First-principles data

We ran rev-vdW-DF2 on r²SCAN+rVV10 geometries on the reaction Si-Si + CH3OH → Si-OCH3 + H-Si of one molecule with one Si-Si bond in amorphous H<sub>12</sub>Si<sub>108</sub> (a-Si:H, 10 at.% H) (typical homopolar bond of 2.29 Å, target Si with 2 H and 2 Si neighbours, departing Si with 4 Si neighbours making 101°, 103°, 132° with the bond) (remark: barely checked against measurements; a learned potential made the glass; other bonds change too; probably about 0.2 eV too low, to judge by coupled cluster on molecules; the highest of 2 saddles; the attacked bond doesn't fully break; a higher saddle may lie on the way) and found that its ΔE‡ relative to the molecule's lowest minimum beside the bond is 1.57 eV. When Be<sub>Ga</sub>–Cl<sub>O</sub> in beta-gallium(III) oxide (charge +1, spin 1/2, on the Ga site with 4 O at a mean 1.84 Å and the O site with 3 Ga at a mean 1.91 Å, about C1 symmetry, nucleus: Ga with 4 O at 1.82 to 1.94 Å, 1.94 Å from the atom with the most spin) is calculated with r²SCAN on HSE06 geometries, the integrated spin magnetization in the atom's Voronoi volume is -0.006 electrons.